compound  space group  theory  result
Tl₂PdSe₂  Immm  DFT (r2SCAN)  N(E) within ~0.2 eV of E_F 0.106 states/eV per atom
ordered Mg₀.₂₅Hg₀.₇₅S  C2/m  GW (G0W0 from r2SCAN)  calculated E_g (direct) 1.844 eV